Calculated properties

TiTaMo2 (Cmcm), (110)-oriented surface, 10.3 Å thin film; SOGGA (remark: doubtful: it includes the strain energy of another functional's geometry); specific surface energy 3.21 J/m²
PbO2 (Pnma), (001)-oriented surface, 14.1 Å thin film; HSE06 (remark: doubtful: the cells may differ in a second way, such as a distortion that only some of them made, so their differences needn't come from the stated change); calculated bandgap 0.83 eV [observed: bulk PbO2 (β, P42/mnm): optical gap 1.7 eV]
Li4Mn2Br7Cl (Imm2), two widely spaced dopants; HSEsol; calculated largest gap near EF 4.332 eV; calculated energy separation between the highest filled and lowest empty states 4.332 eV; total spin moment per cell 20 μB; maximum local spin moment 4.646 μB
In7GaSe7S (Pm), neutral In vacancy (site 5 of 7), 32-atom cell, from the pure elements; rVV10; formation energy E_f 2.47 eV